ωB97X-D3(BJ) gives the reactant complex of the gas-phase ligand exchange Ir(Me-amd)(CO)2 + BH3 → IrH(CO)2 + BH2N(C(CH3)(NCH3))(CH3) (singlet; Me-amd: N,N'-dimethylacetamidinate) an Ir–N distance (bond broken in the reaction) of 2.09 Å, an Ir-N Mayer bond order (bond broken by the reaction) of 0.94, a B–H distance (bond broken in the reaction) of 1.22 Å, a B-H Mayer bond order (bond broken by the reaction) of 0.94, a distance between the Ir and H atoms that become bonded in the reaction of 3.06 Å and a Mayer bond index of the Ir-H bond that the reaction creates of 0.00.
ωB97X-D3(BJ) gives gaseous Ir(NMe2)3⁺ (doublet, cation of: tris(dimethylamido)iridium) an Ir–N distance (center to ligand) of 1.849 Å and a N-Ir-N bond angle of 120 degrees.
ωB97X-D3(BJ) gives gaseous Ir(iPr-amd) (name: (N,N'-diisopropylacetamidinato)iridium) an Ir–N distance (center to ligand) of 1.985 Å and a N-Ir-N bond angle of 65 degrees.